compound, space group, case, functional, result
orthorhombic CaGe2O5, -, "Si-on-O substitution (SiO) (site 3 of 4), substitution level 1/20", revPBE0, calculated maximum gap around the Fermi energy 3.343 eV; calculated HOMO-LUMO gap 3.343 eV
Ba3ZnN2O, P4/mmm, "(110) surface, 14.4 Å film", r²SCAN+SOC, valence band maximum below the vacuum level 2.4 eV